* W/W via interface, bcc (110) on both sides, with 7 C atoms/nm² at the interface, listed from the bottom up, close-packed rows parallel: DFT (r2SCAN) (remark: this method missed its lab check; an idealized interface) separation energy per unit area at the weakest plane 5.38 J/m2
* gas-phase dissociative ionization e⁻ + SiF3(dmp) → SiF2(dmp)⁺ + F + 2 e⁻, dmp: 3-dimethylaminopropyl: ωB97M-V//ωB97X-D3(BJ) (remark: not checked against measurements) thermochemical onset at 0 K 11.24 eV
* wurtzite ZnO with Li on 16.7% of the cation sites and B on 16.7% of the cation sites, stress-free, one quasi-random Zn32Li8B8O48 cell: r²SCAN+rVV10 volume per cation 21.23 Å³, lattice constant ratio (c/a) 1.597, ū (cell-averaged internal parameter) 0.3771
* amorphous InGaZnO4 of low density (5.53 g/cm³), O atom (bonded to 2 In and 2 Zn; 3.28 Å from the defect) at an O vacancy holding one H (charge -1; as H on metal; the missing O was bonded to 3 In and 1 Ga; nearest metals Zn at 1.4 Å, In at 1.8 Å, In at 2.3 Å, Ga at 3.0 Å and Ga at 3.5 Å): DFT (r2SCAN) (remark: not checked against measurements; a learned potential made the glass; metals trap two of the electrons, and in HSE06 such forms are almost never as stable as charge +1; includes a lasting rearrangement of the glass; without the cell's charged background, about 0.2 eV higher per unit of positive charge; with the core hole its sign may differ) initial-state O 1s core-level binding energy shift relative to the O average in the defect-free film -0.54 eV, initial-state contribution to the O 1s binding energy shift, referenced to the same atom with no defect present -0.19 eV
* 4H-SiC (space group P63mc), B on C's site next to interstitial O, 4H polytype, charge 0, spin 1/2, on the hexagonal site of C, about Cs symmetry, nucleus: Si with 3 C at 1.87 to 1.89 Å and 1 B at 1.89 Å, 1.89 Å from the atom with the most spin, mean of 2 alike: hybrid DFT (HSE06) (remark: this charge is never the stable one) net unpaired spin inside the atomic Voronoi polyhedron 0.014 electrons, PAW-sphere s spin population of the atom -0.002 electrons, site-projected net spin of p character (PAW sphere) -0.005 electrons, d-orbital spin population in the atom's PAW sphere 0.009 electrons
* N₂H₄* → NH₂NH* + H* on Ir(111) precovered with 7.8 NH/nm², 1.03 nm² cell: rev-vdW-DF2 breaking N-H bond distance at the TS 1.70 angstrom, magnitude of the TS imaginary frequency with the slab atoms held fixed 335 1/cm, net QTAIM charge on the adsorbate in the transition state -0.21 e, ZPE difference between transition state and initial state -0.22 eV
* m-hafnium(IV) oxide, Er(Hf) defect: r²SCAN with HSE06 band edges + a polaron self-interaction correction (remark: a charge may not be stable; this method missed its lab check on levels) ZPL position for electron capture by a center of charge 0 4.91 eV, relaxation energy E_rel (electron capture, initial charge 0) 1.05 eV, average vibrational quantum for electron capture by a centre of charge 0 48 meV, lower bound on the HR factor for electron capture at charge 0 21.8, classical barrier for nonradiative electron capture in the 0 charge state 3.53 eV, emission FWHM at 300 K for electron capture in charge state 0 0.62 eV
* clean InP(110) surface, reaction H2S(g) → SH* + H* (dissociative adsorption; SH goes to the In atom and H to the P atom) at two top atoms that surface each other across a trough (bare In and bare P), 1.47 nm² cell: rev-vdW-DF2//r²SCAN+rVV10 (remark: r2SCAN+rVV10 missed its lab check on barriers) reaction barrier with respect to the adsorbed initial state 0.19 eV, E(TS) − E(separated reactants) -0.63 eV, activation energy of the backward reaction 0.22 eV
* non-crystalline In–Ga–Zn oxide with [In]:[Ga]:[Zn] = 1:3:6, O atom (neighbours Ga at 1.83 Å (which has 3 O), Ga at 2.04 Å (5 O), In at 2.17 Å (5 O), Zn at 2.39 Å (5 O); 3.08 Å from the defect) at an O vacancy (charge +1; the missing O was bonded to 2 Ga and 1 Zn; nearest metals Ga at 1.7 Å, Ga at 1.8 Å, Zn at 2.6 Å, Zn at 3.2 Å and Ga at 3.3 Å): LAK on r²SCAN geometries (remark: a learned potential made the glass; this form is never the stable one in HSE06) integrated s spin density within the atom's PAW sphere 0.003 electrons, spin-up minus spin-down p occupancy of the atom's PAW sphere 0.066 electrons
* Σ57 (227)[1-10] symmetric tilt grain boundary in CsCl-type NiAl: DFT (r2SCAN) (remark: not checked against measurements) separation work 3.55 J/m2
* Si(100)-(2×1), with one Br on each dimer atom, one impact of a neutral 15 eV Ar atom, incident along the normal, aimed at a point 0.1 Å from the middle of the widest gap between the top atoms, on a line that passes 1.90 Å from Si 1.2 Å below the top and 0.15 Å from Si 2.5 Å below the top, slab at 0 K, depths below the host's highest atom, negative above it: r²SCAN molecular dynamics (remark: one trajectory, not a mean) projectile depth at 661.5 fs -3.71 angstrom
* substitutional N on the O site in amorphous Ga-Zn-O (Ga:Zn = 2:1), at an O site originally bonded to Ga at 1.83 Å, Ga at 1.94 Å, Zn at 2.09 Å: DD-PBE0 (remark: a learned potential made the glass; not checked against measurements, and a related check on crystals missed; a single hole may be bound too weakly; one site in one model; includes a lasting rearrangement of the glass) effective correlation energy U 0.44 eV
* H-covered AlN(0001) surface, reaction Ga(CH3)3(g) + H* → Ga(CH3)2* + CH4(g) (exchange with a surface group; the molecule's C atom bonds to the surface group's H atom, and the rest of the molecule stays on the surface) at a surface Al atom, H on three top atoms in four, 1.00 nm² cell: transition-state theory on RPBE//r²SCAN+rVV10 (remark: not checked against measurements; other bonds change too) log10 of the rate in s⁻¹ per unoccupied site for gas-phase reactant at 1 Torr crossing the barrier at 1100 °C -7.7, log10 of the rate in s⁻¹ per unoccupied site for gas-phase reactant at 1 Torr crossing the barrier at 1350 °C -6.3, log10 of the rate in s⁻¹ per unoccupied site for gas-phase reactant at 1 Torr crossing the barrier at 1600 °C -5.3
* fluorinated α-Al₂O₃ (0001) surface with an F coverage of 15.3 nm⁻², reaction Al(OCH3)3* → Al vacancy + Al(OCH3)3(g) at a top Al atom (originally bonded to 3 O and 3 F), 1.37 nm² cell: HSE06-D3(BJ)//r²SCAN+rVV10 (remark: not checked against measurements; a state may be metastable) energy required for desorption of the etch product 5.37 eV
* 180° DW on (11-20) in wurtzite-type BeO, the armchair inversion boundary, at -2% biaxial strain across the polar axis: DFT (r2SCAN) (remark: not checked against measurements) domain wall formation energy (DWE) 268.7 mJ/m², barrier to domain-wall propagation by one step, whole wall moving together 331.6 mJ/m², domain-to-domain polarization change, ΔP 260.1 μC cm⁻²
* amorphous Si3N4 with 4.3 NH2 and 4.3 NH per nm², bis(ethylcyclopentadienyl)ruthenium adsorbed on a full inhibitor layer of 1,2,4-triazole (bound by triazole + NH2* → C2H2N3* + NH3; 3.4 per nm²), less one molecule per cell,, 1.16 nm² cell, gas at 10 Pa: transition-state theory on HSE06-D3(BJ)//r²SCAN+rVV10 (remark: not checked against measurements; one patch of a glass that a learned potential made; the slab has a lower form; with estimated vibrations) log10(equilibrium coverage) of the molecularly adsorbed species at 250 °C, as a fraction of sites and with reactions neglected -4.3